DFT results

Task: estimate the LDA result for a Mn substitutional on Mg in MgSn2 in R32 (1 in 8) (remark: doubtful).
Answer: electronic DOS in a window of about ±0.4 eV centered on the Fermi energy 0.451 states/eV per atom

Task: estimate the mBEEF result for Sc2Au3In in P-3m1.
Answer: electronic DOS in a window of about ±0.4 eV centered on the Fermi energy 0.466 states/eV per atom

Q: What does r2SCAN give for neutral antisite Ni on the Co sublattice (site 1 of 3) in La2Co3NiSi4 in P-4m2 (30-atom cell)?
A: The electronic DOS in a window of about ±0.4 eV centered on the Fermi energy is 0.577 states/eV per atom, the spin polarization ratio near the Fermi energy is 13.31 %, the total spin magnetic moment of the cell is 9.059 Bohr magnetons and the maximum atom-resolved spin moment is 1.221 Bohr magnetons.

Task: estimate the OFR2 result for TaCo7 in Fm-3m.
Answer: electronic DOS in a window of about ±0.4 eV centered on the Fermi energy 0.954 states/eV per atom, spin polarization ratio near the Fermi energy -67.73 % and maximum atom-resolved spin moment 2.009 Bohr magnetons

Q: What does rev-vdW-DF2 give for YRh2PdGa4 in R-3m?
A: The electronic DOS in a window of about ±0.4 eV centered on the Fermi energy is 0.429 states/eV per atom.

Task: estimate the r2SCAN result for PdAu5In2 in Pbam.
Answer: electronic DOS in a window of about ±0.4 eV centered on the Fermi energy 0.336 states/eV per atom

Q: What does AM05+SOC give for Pt substituting for Fe in D019 Fe3Ga in P63/mmc (16.7% Pt)?
A: The electronic DOS in a window of about ±0.4 eV centered on the Fermi energy is 0.725 states/eV per atom, the total spin magnetic moment of the cell is 11.79 Bohr magnetons, the maximum atom-resolved spin moment is 2.412 Bohr magnetons and the largest single-atom μ_orb (magnitude) is 0.076 Bohr magnetons.

Task: estimate the r2SCAN result for Sc2MoCr in P4mm.
Answer: electronic DOS in a window of about ±0.4 eV centered on the Fermi energy 0.907 states/eV per atom

Task: estimate the HSE06 result for a neutral missing Ni atom (site 2 of 4) in Mg3HfNi8 in Cm (36-atom cell).
Answer: electronic DOS in a window of about ±0.4 eV centered on the Fermi energy 0.541 states/eV per atom

Task: estimate the AM05 result for YScSi3Ge3 in C2/m.
Answer: electronic DOS in a window of about ±0.4 eV centered on the Fermi energy 0.362 states/eV per atom

Q: What does HSE06 give for Os7Ru2As6 in R3?
A: The electronic DOS in a window of about ±0.4 eV centered on the Fermi energy is 0.533 states/eV per atom.

Task: estimate the AM05 result for S substituting for P in rock-salt InP in Fm-3m (1 in 16).
Answer: electronic DOS in a window of about ±0.4 eV centered on the Fermi energy 0.482 states/eV per atom

Task: estimate the PBEsol result for a Pd substitutional on Ag (14-fold site) in SrAg6Sn2 in P4/mmm (1 in 24).
Answer: electronic DOS in a window of about ±0.4 eV centered on the Fermi energy 0.315 states/eV per atom

Task: estimate the r2SCAN result for the neutral C interstitial in Rh3IrGe4 in Pm (32-atom cell).
Answer: electronic DOS in a window of about ±0.4 eV centered on the Fermi energy 0.268 states/eV per atom

Q: What does LDA give for Ta3WO6 in R3?
A: The electronic DOS in a window of about ±0.4 eV centered on the Fermi energy is 0.529 states/eV per atom.

Q: What does OFR2 give for Ag2Al in Cm?
A: The electronic DOS in a window of about ±0.4 eV centered on the Fermi energy is 0.275 states/eV per atom.

Q: What does HSEsol give for a Sb substitutional on Al (site 1 of 3) in MoAl5 in P6322 (1 in 30)?
A: The electronic DOS in a window of about ±0.4 eV centered on the Fermi energy is 0.182 states/eV per atom.

Q: What does HSE06 give for a Ga substitutional on Al (site 1 of 3) in Ca2Pt3CuAl4 in C222 (1 in 12)?
A: The electronic DOS in a window of about ±0.4 eV centered on the Fermi energy is 0.371 states/eV per atom.

Q: What does PBEsol give for a Cu substitutional on Ir in Nb3Ir in Pm-3n (1 in 8)?
A: The electronic DOS in a window of about ±0.4 eV centered on the Fermi energy is 0.807 states/eV per atom.

Task: estimate the PBEsol result for a neutral native Zn interstitial in CaPt2ZnSi in P4/nmm (30-atom cell).
Answer: electronic DOS in a window of about ±0.4 eV centered on the Fermi energy 0.427 states/eV per atom

Q: What does SG4 give for Hf3Ti2Se9Te in P3m1?
A: The electronic DOS in a window of about ±0.4 eV centered on the Fermi energy is 0.261 states/eV per atom.

Task: estimate the HSE06 result for Bi substituting for Pb in Cs2PbCrCl6 in I4/m (1 in 4).
Answer: electronic DOS in a window of about ±0.4 eV centered on the Fermi energy 0.102 states/eV per atom, spin polarization ratio near the Fermi energy 94.85 %, total spin magnetic moment of the cell 17 Bohr magnetons and maximum atom-resolved spin moment 3.736 Bohr magnetons

Q: What does AM05 give for Mg14ZrAl in Amm2?
A: The electronic DOS in a window of about ±0.4 eV centered on the Fermi energy is 0.468 states/eV per atom.

Q: What does r2SCAN give for a Cu substitutional on Sn in L12 Pt3Sn (1 in 8)?
A: The electronic DOS in a window of about ±0.4 eV centered on the Fermi energy is 0.487 states/eV per atom.